First-principles data

| compound | case | theory | remark | result |
|---|---|---|---|---|
| (2×1) Si(100) with Cl on every dimer atom, one each | etch step (*Ge)(*Si)SiCl2 + Cl2(g) → (*Si)SiCl3 + *GeCl (Cl2 breaking the Si-Ge back bond; once the site has reacted with 1 Cl2; Ge in place of one of the site's Si neighbours), 1.18 nm² slab cell | r²SCAN+rVV10 | not checked against measurements; includes the strain of a crowded layer | adsorption energy before reaction (negative if bound) -0.16 eV; reaction energy (from the separated reactants to the product) -2.46 eV |
| H-terminated Ge(110) except at the reaction site | reaction SiH3CH3(g) → SiH3* + CH3* (dissociative adsorption) at two bonded surface atoms (bare Ge and bare Ge), in-plane supercell area 1.36 nm² | HSE06-D3(BJ)//r²SCAN+rVV10 | not checked against measurements | adsorption energy before reaction (negative if bound) -0.55 eV; reaction energy (from the separated reactants to the product) -1.69 eV |
| hydroxylated alpha-Al2O3 (0001) surface with 15.3 bridging OH groups per square nanometre | reaction OH* + EtSH → SEt* + H2O (surface group's replacement), in-plane supercell area 1.37 nm² | HSE06-D3(BJ)//r²SCAN+rVV10 | not checked against measurements | adsorption energy before reaction (negative if bound) -0.60 eV; reaction energy (from the separated reactants to the separated products, at the best site found) 0.95 eV |
| α-cristobalite SiO2(101) with 4.9 Q3 silanols (single Si-OH) per nm² | reaction O-H* + AlMe2(OiPr) → O-AlMe(OiPr)* + CH4 (first ligand exchange), in-plane supercell area 1.63 nm² | ωB97M-V//r²SCAN+rVV10 | not checked against measurements | adsorption energy before reaction (negative if bound) -1.59 eV; reaction energy (from the separated reactants to the separated products) -3.14 eV; reaction energy (from the separated reactants to the adsorbed products, before desorption) -3.31 eV; desorption energy of the gaseous product 0.17 eV |
| hydrogen-terminated Si(001)-2×1 surface | reaction SiH4(g) + H* → SiH3* + H2(g) (exchange with a surface group; the two bonds swap partners) at a surface Ge atom next to Si, in-plane supercell area 2.36 nm² | ωB97M-V//r²SCAN+rVV10 with a CCSD(T) cluster correction | not checked against measurements | adsorption energy before reaction (negative if bound) -0.26 eV; reaction energy (from the separated reactants to the separated products) -0.28 eV; reaction energy (from the separated reactants to the adsorbed products, before desorption) -0.32 eV; desorption energy of the gaseous product 0.04 eV |
| Si(001)-2×1 with H background coverage around the reaction site and one P atom just beneath that site | reaction SiH2Cl2(g) → SiH2Cl* + Cl* (dissociative adsorption) at the two atoms of one dimer (bare Si and bare Si), in-plane supercell area 2.36 nm² | HSE06-D3(BJ)//r²SCAN+rVV10 | not checked against measurements | adsorption energy before reaction (negative if bound) -0.47 eV |